## trigonal CsRbSeF6 (space group P3m1)
GGA-PBEsol results
remark: doubtful
mean electron effective mass: 1.73 electron masses

## rhombohedral Pb4CdSTe4 (space group R-3m), (0001) biaxial strain, ε = +0.8%
GW (G₀W₀@r2SCAN) results
calculated smallest direct gap: 1.018 eV

## Ba2BeAs2 (space group Cmc21)
r²SCAN results
formation energy: -1.04 eV per atom

## tetragonal CuMn2InS4 (space group I-42m)
TASK results
largest spin moment on one atom: 4.388 μB

## Sc6Sn2N (space group Fm-3m)
SevenNet-0 (machine-learned potential) results
shear modulus (Hill average): 13.12 GPa
Young's modulus (Hill average): 37.40 GPa
elastic constant C11: 90.41 GPa
elastic constant C12: 79.70 GPa
elastic constant C44: 23.54 GPa
Poisson's ratio (Hill average): 0.425

## rhombohedral NbAl5 (space group R-3c)
HSE results
calculated band gap: 0.00 eV

## rhombohedral Sn2Si2Ge (space group R3m), uniaxial strain ε = -1.6% along [0001]
PET-OMat-S (machine-learned potential) results
volume: 26.8 Å³ per atom

## monoclinic NaAuBaSe2 (space group P2/c)
GGA-PBEsol results
bulk modulus: 31 GPa

## cubic Mg2Cu6C (space group Fm-3m)
r²SCAN results
volume: 12.3 Å³ per atom

## monoclinic LaCuSnS3 (space group P21/m), (001) biaxial strain, ε = -2%
HSE results
calculated smallest direct gap: 2.159 eV

## monoclinic Cd6SSe5 (space group C2/m)
LDA results
formation energy: -0.48 eV per atom

## monoclinic ScAlO3 (space group P21/m)
GGA-PBEsol results
shear modulus (Hill average): 72.76 GPa
Young's modulus (Hill average): 188.6 GPa
Poisson's ratio (Hill average): 0.296
longitudinal speed of sound in a polycrystal: 8.627 km/s
transverse speed of sound in a polycrystal: 4.644 km/s
experimental value: ScAlO3 (perovskite, Pnma): shear modulus = 140 GPa (isotropic aggregate), longitudinal speed of sound = 10.08 km/s (isotropic aggregate), transverse speed of sound = 5.72 km/s (isotropic aggregate)

## rhombohedral Zn3In2O6 (space group R3m)
GGA-PBEsol results
formation energy: -1.47 eV per atom

## orthorhombic Sc5Al3N8 (space group Immm)
GGA-PBEsol results
volume: 10.2 Å³ per atom

## tetragonal ScInAl2N4 (space group P-4m2), (100) biaxial strain, ε = -1.2%
GGA-PBEsol results
volume: 12.3 Å³ per atom

## orthorhombic Sn2Si3 (space group Imm2)
GFN1-xTB (tight binding) results
volume: 25.9 Å³ per atom

## tetragonal KPbSb (space group P4/nmm)
GGA-PBEsol results
formation energy: -0.25 eV per atom

## rock-salt InSb (space group Fm-3m)
GGA-PBEsol results
lattice constant a: 6.034 Å
density: 7.152 g/cm³
mean distance to the nearest neighbour: 3.017 Å
mean distance from Sb to its 6 nearest neighbours: 3.017 Å
experimental value: InSb (F-43m): density = 5.77 g/cm³ (300 K)

## orthorhombic RbHS (space group Cmcm), (001) biaxial strain, ε = +1%
GGA-PBEsol results
static dielectric constant: 6.5

## tetragonal GaAl3As2Sb2 (space group P-4m2)
SCAN+rVV10 results
hole mass (harmonic mean over directions): 0.180 m_e

## rhombohedral CdZn4Se4Te (space group R3m), (11-20) biaxial strain, ε = -1.6%
SevenNet-l3i5 (machine-learned potential) results
energy relative to the unstrained cell: 3.629 meV/atom
mean in-plane stress, positive in tension: -1.409 GPa

## tetragonal PbHg2MgS4 (space group I-4)
r²SCAN results
highest zone-centre vibration of the computed cell: 320.3 cm⁻¹

## tetragonal MgK2ZnH4F2 (space group I4/mmm)
HSE results
calculated band gap: 2.11 eV

## tetragonal Hf2MoPd (space group P4/mmm)
HSE results
calculated band gap: 0.00 eV